We ran SCAN on ferroelectric orthorhombic HfO$_2$ (remark: doubtful: it includes the strain energy of another functional's geometry) and found that its relative energy E$_{rel}$ (reference: Pbca structure) is 11.32 meV atom⁻¹.

When anatase TiO2 (I41/amd) is calculated with MACE-MPA-0 (machine-learned potential), the relative energy E$_{rel}$ (reference: Pbca structure) is -14.72 meV atom⁻¹.

When hexagonal CdSb (P6$_3$/mmc) is calculated with r²SCAN (remark: doubtful: it includes the strain energy of another functional's geometry), the relative energy E$_{rel}$ (reference: Pbca structure) is 204.5 meV atom⁻¹.

We ran PET-OMat-S (machine-learned potential) on cubic PdSe$_2$ (Pa-3) (pyrite-type starting structure) (remark: doubtful: it includes the strain energy of another functional's geometry) and found that its relative energy E$_{rel}$ (reference: Pbca structure) is 0.020 meV atom⁻¹.

When ReO3-type WO$_3$ is calculated with GGA-PBEsol (remark: doubtful: it includes the strain energy of another functional's geometry), the relative energy E$_{rel}$ (reference: Pbca structure) is 33.34 meV atom⁻¹.

When tetragonal AgF$_2$ (P4$_2$/mnm) is calculated with GGA-PBEsol (remark: doubtful: it includes the strain energy of another functional's geometry), the relative energy E$_{rel}$ (reference: Pbca structure) is 12.53 meV atom⁻¹.